Computed values

Crystal  Symmetry  Case  Functional  Remark  Result
Bi2ZnBa2  Ibam  -  r²SCAN + spin-orbit coupling  The undoped crystal's own electrons and holes change the coefficient by 10 μV/K or more up to 10²⁰ per cm³ at 300 K, up to 10²⁰ at 600 K and up to 10²⁰ at 900 K, and the second set's often at heavier doping and lower temperature too. Those values hang on the overlap, and on giving electrons and holes the same relaxation time. r2SCAN can close a real gap. HSE06 gives these bands no gap  Seebeck coefficient at zero doping and 300 K with 1/τ(E) ∝ DOS(E) 65 μV K⁻¹; Seebeck coefficient at zero doping and 600 K with 1/τ(E) ∝ DOS(E) 58 μV K⁻¹; Seebeck coefficient at zero doping and 900 K with 1/τ(E) ∝ DOS(E) 49 μV K⁻¹
Ni2CaTeO6  R3  -  r²SCAN+U  -  heat of formation -1.7 eV per atom
cubic lithium zinc antimonide  -  -  DFT-r2SCAN  -  Li-projected mean phonon frequency 290 cm⁻¹; Zn-projected mean phonon frequency 119 cm⁻¹; Sb-projected mean phonon frequency 112 cm⁻¹
V2NbC  Cmcm  -  DFT-r2SCAN  -  plasma frequency ω_p 4.0 eV; rms Fermi velocity √⟨v_F²⟩ 0.42 ×10⁶ m/s; logarithmic moment ω_ln of the Eliashberg function 31 meV; λ-weighted rms phonon frequency √⟨ω²⟩ 36 meV; EPC constant λ × second moment of the phonon energy ⟨ω²⟩ 320 meV²; phonon energy ħω where cumulative λ(ω) reaches λ/2 32 meV
CsZr2(PO4)3  R-3c  at 600 K  DFT-r2SCAN  -  frequency at which the normalised accumulated lattice thermal conductivity for 100 nm crystallites reaches 50% 93 cm⁻¹; frequency at which the normalised accumulated lattice thermal conductivity for 100 nm crystallites reaches 90% 328 cm⁻¹
CdIn4P4S  R3m  -  r²SCAN+rVV10 and r²SCAN  -  second-order elastic constant C11 117 GPa; second-order elastic constant C12 48.4 GPa; second-order elastic constant C13 41.3 GPa; second-order elastic constant C33 124 GPa; second-order elastic constant C44 25.2 GPa; second-order elastic constant C14 -10.3 GPa
berlinite-type boron orthophosphate  -  -  DFT-r2SCAN  signs depend on the cell's orientation  piezoelectric matrix element d11 (strain-charge form) 1.0 pC/N; piezoelectric matrix element d14 (strain-charge form) 0.1 pC/N
AgMnO4  P21/c  electrons  r²SCAN + spin-orbit coupling  The undoped crystal's own electrons and holes change the coefficient by 10 μV/K or more up to 10¹⁸ per cm³ at 600 K and up to 10²⁰ at 900 K, and the second set's often at heavier doping and lower temperature too. Those values, of which some even have their sign reversed, hang on the gap, and on giving electrons and holes the same relaxation time. r2SCAN usually makes a gap too narrow. HSE06 gives these bands a gap of 1.41 eV  thermopower S with 1e+18 carriers/cm³ at 600 K -320 μV K⁻¹; thermopower S with 1e+19 carriers/cm³ at 600 K -550 μV K⁻¹; thermopower S with 1e+20 carriers/cm³ at 600 K -362 μV K⁻¹; thermopower S with 1e+21 carriers/cm³ at 600 K -170 μV K⁻¹
RuScBa2O6  Fm-3m  at 600 kelvin  DFT-r2SCAN  -  lattice thermal conductivity 4.6 W m-1 K-1; isotopically pure lattice thermal conductivity 4.6 W m-1 K-1; phonon thermal conductivity for a grain size of 100 nm 3.3 W m-1 K-1; lattice thermal diffusivity α_L 1.6 mm²/s; volumetric specific heat at constant volume 2.90 MJ/(m³ K); specific-heat-weighted anharmonic phonon linewidth in percent of frequency 3.8
Rb2CsSiF7  P4/mbm  -  DFT-r2SCAN  -  rms displacement of Cs along c at 298 K 0.128 angstrom; u_rms,⊥c(Cs, 298 K) 0.154 angstrom; rms displacement of Rb along c at 298 K 0.124 angstrom; u_rms,⊥c(Rb, 298 K) 0.139 angstrom; rms displacement of Si along c at 298 K 0.102 angstrom; u_rms,⊥c(Si, 298 K) 0.109 angstrom
double perovskite ErNaCs2Cl6  -  n-type carriers  r²SCAN + spin-orbit coupling  -  thermopower S with 1e+18 carriers/cm³ at 600 K -718 μV K⁻¹; thermopower S with 1e+19 carriers/cm³ at 600 K -520 μV K⁻¹; thermopower S with 1e+20 carriers/cm³ at 600 K -325 μV K⁻¹; thermopower S with 1e+21 carriers/cm³ at 600 K -148 μV K⁻¹
brannerite-type MnV2O6  C2/m  at 300 K  r²SCAN+U  -  phonon frequency at which cumulative κ_lat reaches 50% of the total 109 cm⁻¹; phonon frequency at which cumulative κ_lat reaches 90% of the total 542 cm⁻¹